First-principles data

pre-reaction complex of the gas-phase ligand exchange Hf(CH3)3F + Al(CH3)3 → Hf(CH3)4 + Al(CH3)2F, multiplicity: singlet
functional: ωB97X-D3(BJ)
interatomic distance R(Hf-F) for the bond cleaved during the reaction: 1.92 angstrom
Mayer bond order (MBO) of the Hf–F bond cleaved during the reaction: 1.03
interatomic distance R(Al-C) for the bond cleaved during the reaction: 2.05 angstrom
Mayer bond order (MBO) of the Al–C bond cleaved during the reaction: 0.73
Hf–C distance (bond formed in the reaction): 2.57 angstrom
Mayer bond index of the Hf-C bond that the reaction creates: 0.39